First-principles data

Q: What does binary-encounter-Bethe (BEB) theory on G0W0 levels//ωB97X-D3(BJ) give for gaseous ZrCpF (name: (cyclopentadienyl)fluorozirconium) (remark: not checked against measurements)?
A: The total electron-impact ionization cross section at 8 eV is 0.675 Å², the total electron-impact ionization cross section at 10 eV is 1.60 Å², the total electron-impact ionization cross section at 12 eV is 2.83 Å², the total electron-impact ionization cross section at 15 eV is 4.81 Å², the total electron-impact ionization cross section at 20 eV is 8.52 Å² and the total electron-impact ionization cross section at 30 eV is 13.6 Å².

Task: estimate the DD-r2SCAN result for a fluorine-for-nitrogen substitution paired with an arsenic-for-nitrogen substitution (FN–AsN) in hexagonal gallium nitride (spin state with total moment 1 μB for defect charge +1 and 0 μB for defect charge 0) (remark: one charge is never the lowest (negative U)).
Answer: transition level above valence band (+1/0) 2.21 eV and transition level below conduction band (+1/0) 1.48 eV

Q: What does r2SCAN+rVV10 give for the reaction Si-Si + HCl → Si-Cl + H-Si of one molecule with one Si-Si bond in silicon-rich hydrogenated amorphous silicon nitride (SiN:H) with 13% H (modelled as Si52N56H16) (at one 2.41 Å bond picked as typical, with the attacked Si bonded to 1 H, 2 N and 1 Si, and the leaving Si to 3 N and 1 Si at angles of 107°, 110° and 111° to the bond, at the transition state) (remark: the glass is a bond-switching model; other bonds change too)?
A: The imaginary wavenumber with the rest of the glass held still is 560 cm-1, the distance from the attacked Si to the leaving Si is 2.77 Å, the distance from the attacked Si to the molecule's Cl is 2.80 Å, the distance from the molecule's Cl to the transferred H is 1.56 Å and the distance from the leaving Si to the transferred H is 1.86 Å.

Q: What does RPBE//rev-vdW-DF2 give for the reaction HfCpNCl2* + H* → HfCpNCl* + HCl* on Hf/N-terminated HfN(100) (remark: freeing the products takes more than this barrier; only an estimate, as no saddle converged; a reactant or product has no intact minimum)?
A: The activation barrier from the separately adsorbed reactants is 1.88 eV.

Q: What does PBE0-D3(BJ)//ωB97X-D3(BJ) give for the gas-phase ligand exchange TaH3(CH3O)2 + SiH4 → TaH4(CH3O) + SiH3OCH3 (remark: not checked against measurements)?
A: The reaction enthalpy at 298 K is 126.6 kJ/mol.

Task: estimate the HSE06 result for a hydrogen interstitial defect paired with a scandium-for-hafnium substitution (Hᵢ–Sc(Hf)) in ordered Hf₀.₅Zr₀.₅O₂ in Pc (polar orthorhombic phase, Hf and Zr in alternate (001) planes, charge -1, spin 1/2, about C1 symmetry, nucleus: Zr with 7 O at 2.06 to 2.30 Å, with the most spin) (remark: not checked against measurements; this charge is never the stable one).
Answer: quadrupole coupling eQVzz/h of ⁹¹Zr 29.6 MHz and field-gradient asymmetry η 0.31

Q: What does r2SCAN+rVV10 give for the band of the antisymmetric N-C stretch of CH2 bonded to C and N (mixed with the rock of CH3 bonded to C; one mode per cell) at the reacting site before the step O-H* + O-SiH2(NEt2)* → (O)2SiH2* + HNEt2 (earlier: SiH2(NEt2)2 binds at O-H and loses NEt2 as HNEt2) on amorphous InGaZnO₄ with a surface OH density of 6.9 nm⁻² (1.2 nm² surface cell) (remark: not checked against measurements; one small patch, and a learned potential made the glass)?
A: The infrared intensity (per cell, field normal to the surface) is 15 km/mol.

Task: estimate the r²SCAN result for a single Si vacancy in the near-interface region of HfO₂ on (001)-oriented Si (3.1 Å deep in Si, interface 1, top HfO₂/Si(001) interface) (remark: one site in one model; includes a wider rearrangement of the stack; the carrier is trapped on other atoms nearby; the same calculation in HSE06 missed its lab check).
Answer: transition level above valence band of Si (+1/0) 0.53 eV

Q: What does r2SCAN+rVV10 give for wurtzite GaN alloyed with Mg and Hf at 8.33% and 8.33% of the cation sites, respectively ((0001) layer under equibiaxial strain of 0%, one Ga₄₀Mg₄Hf₄N₄₈ special quasi-random cell, domain-wall-free polarity inversion through the h-BN-like layered structure) (remark: this method missed its lab check; real films switch at far lower fields)?
A: The intrinsic coercive field from the path's steepest slope (forward) is 35.4 MV/cm and the intrinsic coercive field from the path's steepest slope (backward) is 35.4 MV/cm.

Q: What does ωB97M-V/C-PCM//B3LYP-D4 give for NH₃-promoted Si–N hydrolysis of the silicon nitride model cluster Si(NH₂)₂F-N(SiH₃)₂ in water (3 additional explicit H₂O, etchant at 1 mol L⁻¹, associative reaction path) (remark: this method missed its lab check; probably overstates the barrier, as another protonated group would leave first; ωB97M-V's Si-N barriers are far below those from measured etch rates)?
A: The Gibbs energy barrier at 25 °C (largest rise from the reactants or any minimum reached first) is 78.1 kJ/mol and the log10 of the Eyring rate per bond in s⁻¹ (25 °C, 1 mol/L of etchant) is -0.9.

Task: estimate the PBEsol on rescaled r2SCAN geometries result for a free-standing 0.63 nm diameter [001] nanowire of Pt2Si in I4/mmm (12 atoms per repeat, as Pt8Si4).
Answer: density of states at the Fermi level 0.788 states/(eV atom)

Q: What does r2SCAN+rVV10 give for the reaction InMe3 → InMe2* + Me* (dissociative adsorption) on bare Ge(100), with buckled dimers (p(2×2)) (1.28 nm² supercell) (remark: this method missed its lab check on barriers; no saddle was found)?
A: The activation barrier (from the start of the path) is 0.00 eV.